PBE run on InHClF [Pmmm] finished: E_mix (ref. InHF2 and InHCl2, both P4/mmm) = 2.889 meV per atom